Calculated properties

Task: estimate the phonons alone in PBEsol, at 300 K result for RhCuGa2 (Cmme, orthorhombic).
Answer: electron λ_mfp(300 K) 33.0 nm

Task: estimate the r2SCAN result for wurtzite GaN.
Answer: electron–phonon contribution to dE_g/dT near 300 K (r2SCAN phonons, no thermal expansion) -0.292 meV/K

Task: estimate the DD-r²SCANH result for AlSiCN (P3m1, trigonal).
Answer: DD-r2SCANH minimum direct gap minus fundamental gap 1.01 eV

Task: estimate the the Wannier-Mott model (on r²SCAN's masses and permittivity) result for MgZn4Se5 (P3m1, trigonal) (remark: by the Wannier-Mott model).
Answer: calculated exciton binding energy Eb accounted for in the optical band gap 0.04 eV

Task: estimate the Boltzmann equation in r²SCAN+U result for AlWO4 (C2/m, monoclinic).
Answer: coherence fraction κC/κL at 300 K (r2SCAN+U, BTE) 1.00 %, lattice thermal conductivity anisotropy κ_max/κ_min at 300 K (r2SCAN+U, BTE) 2.36, lattice thermal conductivity along the least conductive direction at 300 K (BTE, r2SCAN+U) 18.73 W m⁻¹ K⁻¹, mean phonon Γ/ω at 300 K (r2SCAN+U BTE) 0.90 % and r2SCAN+U direction-averaged lattice thermal conductivity κL at 300 K 32.3 W m⁻¹ K⁻¹

Q: What does r²SCAN+rVV10 give for RaY2O2(0 0 1) (I4/mmm, tetragonal)?
A: The E_surf is 0.6 J/m2.

Q: What does r²SCAN+rVV10 give for K2Pb2O3 (I213, cubic)?
A: The bulk elastic modulus is 28 GPa.

Q: What does Boltzmann equation in r²SCAN give for kesterite Ag2ZnSnTe4?
A: The coherence fraction κC/(κP + κC) at 300 K from r2SCAN BTE calculations is 4.63 %, the highest-to-lowest directional ratio of lattice thermal conductivity κl at 300 K obtained by solving the BTE with r2SCAN force constants is 1.02, the lattice thermal conductivity along the least conductive direction at 300 K (BTE, r2SCAN) is 1.70 W m⁻¹ K⁻¹, the average relative linewidth ⟨Γ/ω⟩ at 300 K from the r2SCAN phonon Boltzmann equation is 3.87 % and the lattice thermal conductivity (κxx + κyy + κzz)/3 at 300 K (r2SCAN, BTE) is 1.72 W m⁻¹ K⁻¹.

Q: What does Boltzmann equation in the hybrid HSE06 give for pseudobrookite-type FeTi2O5 (temperature: 300) (remark: without scattering by spins)?
A: The HSE06-BTE ⟨κl⟩ at 300 K is 7.25 W m⁻¹ K⁻¹, the κL along the lowest-κ direction at 300 K (HSE06, BTE) is 6.82 W m⁻¹ K⁻¹ and the ratio of maximum to minimum directional lattice thermal conductivity at 300 K from the Boltzmann transport equation with HSE06 is 1.17.

Q: What does r²SCANh, of the electrons alone, at long wavelengths give for Cs2PbO2 (P-1)?
A: The optical birefringence is 0.076 and the n is 1.870.

Q: What does r²SCAN with independent particles and HSEsol's gap, where absorption reaches 1 per μm give for Ba3Al2Sb4 (Pnma) (gap: own, wavelength: 589, thickness: 500) (remark: by direct transitions alone, 0.29 eV above the indirect gap)?
A: The optical absorption edge taken at α = 1 μm⁻¹ is 1.30 eV.

Q: What does r2SCAN give for Er2NiGe (Amm2)?
A: The ρ is 9.34 g cm⁻³, the E_hull (compound itself excluded from the hull) is 50 meV/atom and the electronic density of states at the Fermi level N(EF) is 0.54 per eV per atom.

Q: What does r²SCAN+rVV10, for the best-conducting or the mean polarisation give for CaNi5 (P6/mmm)?
A: The lowest plasmon energy ħω_p (highest-conductivity or averaged polarization) is 8.08 eV.

Task: estimate the HSE06+D3 result for NaC6O3N3H15Br (P31c).
Answer: magnetic moment 0.0 Bohr magnetons per atom

Q: What does HSE06 give for GaVF6 (R-3, rhombohedral)?
A: The calculated minimum direct energy gap is 3.77 eV and the bandgap calculated with spin–orbit coupling (SOC) is 3.73 eV.

Task: estimate the r2SCAN result for Y3Te3S (I4132, cubic).
Answer: width of the hyperbolic energy window 0.00 eV, C* 4, CIELAB L* 59, CIELAB a* 4, CIELAB b* 1 and lowest principal plasma energy 2.40 eV

Task: estimate the r2SCAN result for VRh (Cmmm).
Answer: largest atomic magnetic moment 0.55 μ_B, net magnetization 0.00 T, abs((N_↑ − N_↓)/(N_↑ + N_↓)) at EF 0.00 % and energy of the lowest non-ferromagnetic order relative to the ferromagnetic state -4 meV per magnetic atom

Task: estimate the r²SCAN's bands fitted to HSE06's (with spin-orbit coupling) result for monoclinic In2Ge2O7.
Answer: band gap used in the calculation (HSE06 with spin-orbit coupling) 3.86 eV

Task: estimate the AMSET without the carriers' screening of phonons (r²SCAN's bands fitted to HSE06's, with spin-orbit coupling) result for Pb3CdSe4 (R-3m, rhombohedral).
Answer: AMSET-calculated hole mobility μh at 600 K 63 cm2/V·s, AMSET power factor S²σ at optimal hole doping at 600 K 3.4 μW/(cm K²), AMSET thermopower at 600 K for 10¹⁹ cm⁻³ hole doping 185 μV K⁻¹, peak p-type ZT at 600 K with an assumed lattice thermal conductivity 0.17, second-best-axis μp at 600 K computed with AMSET 66 cm2/V·s and hole POP scattering rate at 600 K (undoped crystal) 122.8 per ps

Q: What does r2SCAN give for BeGeAsP(2 0 -1) (Cc, monoclinic)?
A: The E_surf is 1.0 J/m2.

Task: estimate the PBEsol result for Ca4InO5 (I4/m, tetragonal).
Answer: bulk elastic modulus 115 GPa

Q: What does r2SCAN give for BaMg2Pb2 (P4/nmm, tetragonal)?
A: The formation energy from the elements is -0.5 eV/atom.

Task: estimate the r²SCAN+rVV10 result for Cs2In7Sb(1 0 3) (P-4m2, tetragonal).
Answer: E_surf 0.5 J/m2

Q: What does HSE06 give for Sc11Nb3O24 (P1, triclinic)?
A: The volume per atom is 11 Å³/atom.

Task: estimate the phonons at Γ and the response to a field (r²SCAN+rVV10) result for Sr2SiS4 (P21/m, monoclinic).
Answer: ħω_po 22 meV

Task: estimate the r²SCAN+rVV10 result for BaAu3Sn4 (P4/mmm, tetragonal).
Answer: ρ 9.82 g cm⁻³, E_hull (compound itself excluded from the hull) 37 meV/atom, atomization energy per atom 3.81 eV/atom and electronic density of states at the Fermi level N(EF) 0.36 per eV per atom

Q: What does r2SCAN give for Sr6Nb7O21(40-41) (R-3, rhombohedral)?
A: The E_surf is 1.4 J/m2.

Task: estimate the r2SCAN result for Sc5Ru (C2/m, monoclinic).
Answer: magnetic moment 0.0 Bohr magnetons per atom

Q: What does strained cells' stresses (r²SCAN) give for CaCuSF (P4/nmm, tetragonal) (temperature: 300, bands: hse06, carriers: electrons, doping: 19)?
A: The longitudinal modulus used as AMSET input is 136 GPa.

Task: estimate the Boltzmann transport at a constant relaxation time (r²SCAN's bands fitted to HSE06's, with spin-orbit coupling) result for CsZnTiOF5 (Imma, orthorhombic).
Answer: doping-optimized n-type power factor at 600 K for a 10 fs scattering time 67.6 μW/(cm K²), maximum n-type power factor along the best axis at 600 K (τ = 10 fs) 201.9 μW/(cm K²), p-type PF_max (600 K, τ = 10 fs) 55.4 μW/(cm K²), best-axis power factor S²σ at optimal hole doping at 600 K for a relaxation time of 10 fs 152.0 μW/(cm K²), m*_cond (n-type, n = 10²¹ cm⁻³, T = 600 K) 1.83 mₑ and CRTA Seebeck coefficient α at an n-type doping level of 10²¹ cm⁻³ and 600 K -209.4 μV K⁻¹

Task: estimate the r²SCAN, for the best-conducting or the mean polarisation result for Hf3Zn3C (Fd-3m, cubic) (remark: above a zero of ε1 at 0.32 eV that is too damped to count).
Answer: lowest plasmon energy ħω_p (highest-conductivity or averaged polarization) 16.06 eV

Task: estimate the r²SCAN+rVV10 result for LaRhS3 (Pnma).
Answer: max. principal κL (300 K, BTE, r2SCAN) 12.42 W m⁻¹ K⁻¹